Calculated properties

1. gas-phase reaction ZnH(NEtMe) → ZnH2 + MeN=CHMe: ωB97M-V//PBE0-D3(BJ) (remark: not checked against measurements) heat of reaction at 298 K (ΔH, negative if exothermic) 88.8 kJ mol⁻¹, reaction free energy at 298 K and 1 bar 47 kJ mol⁻¹, reaction free energy at 500 K and 1 bar 18 kJ mol⁻¹, reaction free energy at 700 K and 1 bar -11 kJ mol⁻¹
2. amorphous SiO2 with 4.1 OH per 100 Å² of surface, HfCl4 adsorbed on a full inhibitor layer of CF3COOH (bound by CF3COOH + OH* → C2O2F3* + H2O; 3.4 per nm²), A = 1.45 nm² per cell: optB88-vdW//r²SCAN+rVV10 (remark: not checked against measurements; one patch of a glass that a learned potential made; the slab has a lower form) E_ads of the molecule (negative = bound) -0.77 eV
3. the gas-phase reaction Al(iBu)Cl2 → AlHCl2 + Me2C=CH2: PBE0-D3(BJ) (remark: the same calculation in ωB97M-V missed its lab check; the saddle lies below the separated products) enthalpy of activation at 298 K (one step) 111.4 kJ mol⁻¹, Δ‡S (one step, 298 K, 1 bar) -25 J/(mol K)
4. Si(SiH3)3-F + OH⁻ (Si-F cleavage in water, cluster model of halogen-etched Si), microsolvated by 4 extra waters, 1 mol/L etchant, associative route: ωB97M-V/SMD//B3LYP-D4 (remark: this method missed its lab check) effective activation Gibbs energy at 25 °C (maximum rise above the lowest preceding minimum, reactants included) 19.6 kJ mol⁻¹, common logarithm of the transition-state theory (TST) rate per bond per second in 1 molar etchant at 25 °C 9.4
5. first transition state in the aqueous cleavage of the Hf-O bond of Hf(OH)3-OHf(OH)3 (a cluster model of HfO2) by oxalic acid, 3 further explicit waters, etchant at 1 mol/L, a path on which the metal first binds the new group; at this point: Hf-O forms: ωB97M-V/SMD//B3LYP-D4 Wiberg bond order (WBO) of the hafnium–oxygen bond to the leaving group 0.42, net atomic charge of the hafnium centre from intrinsic atomic orbitals 1.79 e, IAO-derived partial atomic charge on the O being displaced -0.82 e, forming-bond Hf–O Wiberg index 0.12
6. SiHN(CH3)2* ⟶ N(CH3)2* + SiH* dissociation on the mixed Ru/Si-terminated (110) facet of RuSi (CsCl type): harmonic transition-state theory on rev-vdW-DF2 (remark: this method missed its lab check on barriers) decadic logarithm of the forward rate coefficient in s⁻¹ at 200 °C 2.0, decadic logarithm of the forward rate coefficient in s⁻¹ at 300 °C 4.0, decadic logarithm of the forward rate coefficient in s⁻¹ at 400 °C 5.4, base-10 logarithm of the per-site reverse rate constant in s⁻¹ at 300 °C and unit coverages 11.5
7. 2H-Se2W (P6_3/mmc), selenium divacancy (V_Se–V_Se), 2H polytype, at the measured lattice, charge 0, atom: Se with 3 W at 2.51 to 2.56 Å, 3.2 Å from the defect: DFT-r2SCAN (remark: the vacancy's electrons may be shared out unevenly) net Bader charge on Se in the ground state -0.54 e, Bader charge difference Δq of Se (defective minus pristine crystal) 0.00 e
8. Ru(C2H5)(CO)2* dissociation into Ru(CO)2* and C2H5* on Ru(10-15): harmonic transition-state theory on optB88-vdW//rev-vdW-DF2 (remark: the same calculation in rev-vdW-DF2 missed its lab check on barriers) decadic logarithm of the forward rate coefficient in s⁻¹ at 200 °C 11.9, decadic logarithm of the forward rate coefficient in s⁻¹ at 300 °C 12.3, decadic logarithm of the forward rate coefficient in s⁻¹ at 400 °C 12.5, base-10 logarithm of the per-site reverse rate constant in s⁻¹ at 300 °C and unit coverages 11.1
9. bare W(110), H2O adsorbed on a full inhibitor layer of methoxytrimethylsilane (bound by SiMe3(OMe) → SiC4H11O* + ½ H2; 2.7 per nm²), 1.48 nm² cell: r²SCAN+rVV10 (remark: some of the layer's molecules broke further as it was packed) difference in cell dipole moment, after minus before adsorption (positive if its positive end points outward) 0.05 e Å, ΔΦ -0.07 eV, ΔZPE for adsorption 0.08 eV, harmonic-limit adsorption entropy at 250 °C, 1 bar -146 J/(mol K)
10. atomic H adsorbed on Cu(100), with half a layer of Cl in fourfold hollows (c(2×2)), 0.99 adsorbates per nm²: r²SCAN+rVV10 (remark: not checked against measurements) binding energy to the surface (negative if bound) -2.33 eV, E(adsorbate/surface) − E(surface) − ½E(H2) 0.00 eV
11. otherwise H-terminated Si(001)-(2×1) with rebonded SB steps, reaction SiH4(g) → SiH3* + H* (dissociative adsorption) at two neighbouring rebonded atoms at a step's foot (bare Si and bare Si), A = 4.73 nm² per surface cell: r²SCAN+rVV10 d(Si–Si) at the TS (bond formed) 3.04 Å, TS distance between the H and Si atoms that become bonded 2.14 Å, TS bond length of the Si–H bond that is cleaved 1.56 Å, lower bound on the TS imaginary frequency 274 cm⁻¹
12. clean (110) surface of molybdenum, C atom (bonded to 3 H and C; C-C 1.50 Å) of intact adsorbed acetone, adsorbate coverage of 0.89 per nm²: PBEsol ΔSCF on r²SCAN+rVV10 geometries EB(C 1s) (EF = 0, calibrated to one experimental line) 284.64 eV